Calculated properties

Compound; Space group; System; Method; Remark; Near-Fermi-level density of states (DOS, window half-width ≈ 0.2 eV) [states/eV per atom]
(110) tetragonal Ca3Zn2Ga surface; P4/mmm; 5.1 Å slab; r²SCAN; doubtful; 0.646